Formula & Symmetry & Case & Method & Remark & Electron affinity [eV] \\
\hline
Ga2AlSb3(100) slab & #36 & 6.5 Å film & DFT-r2SCAN & - & 4.4 \\
CdZn2S3(100) slab & #44 & 9.7 Å film & vdW-DF-cx & - & 4.1 \\
ZrGeSSe3 & #36 & two-dimensional (2D) nanosheet, 1 layer & rVV10 & - & 4.3 \\
CsScS2(11-20) slab & #160 & 5.7 Å film & DFT-r2SCAN & - & 2.1 \\
SrCdAsI & R-3m & sheet, 1 layer & rVV10 & - & 5.0 \\
CuAsO4 & I41md & (110) surface, 9.0 Å film & DFT-PBEsol & - & 7.4 \\
RbAmO2F2 & R-3m & (11-20) surface, 8.5 Å film & DFT-r2SCAN & - & 3.2 \\
SrSn2Te3 & P-3m1 & (11-20) surface, 4.5 Å film & DFT-PBEsol & - & 2.9 \\
InGa3N4 & I-42m & (100) surface, 11.6 Å film & HISS & - & 3.1 \\
AlBNP(11-20) slab & #156 & 9.5 Å film & WC & - & 3.5 \\
Fr2Te3 & Cmc21 & (110) surface, 20.8 Å film & DFT-r2SCAN & - & 3.1 \\
InAl2As3(100) slab & #36 & 12.3 Å film & DFT-PBEsol & - & 4.0 \\
MnPdO4 & #12 & two-dimensional (2D) nanosheet, 2 layers & DFT-r2SCAN & not the ground state & 6.6 \\
TiSi2C3(11-20) slab & #156 & 6.3 Å film & vdW-DF3-opt1 & - & 4.1 \\
cadmium oxide(10-10) slab & #194 & 10.0 Å film & DFT-PBEsol & - & 4.9 \\
double perovskite lanthanum zinc titanate(010) slab & - & 11.2 Å film & r²SCAN+rVV10 & - & 2.7 \\
Al3BN2P2(11-20) slab & #156 & 6.6 Å film & DFT-HSE06 & - & 3.2 \\
SrRhF6(11-20) slab & #166 & 3.6 Å film & PBEsol+SOC & - & 6.9 \\
GaAl2PSb2(100) slab & #44 & 8.4 Å film & DFT-HSE06 & - & 3.9 \\
cadmium metagermanate perovskite(001) slab & - & 10.5 Å film & DFT (LDA) & - & 5.9 \\
Ra2PdO3 & Immm & (001) surface, 13.5 Å film & r²SCAN+D3(BJ)-ATM & - & 1.8 \\
Sr2HfTe4(010) slab & #55 & 13.1 Å film & DFT-HSE06 & - & 3.4 \\
Zr2N2Se & P63/mmc & (10-11) surface, 9.2 Å film & HISS & - & 4.3 \\
Ga6Se5S & #8 & two-dimensional (2D) nanosheet, 2 layers & rVV10 & doubtful & 4.6 \\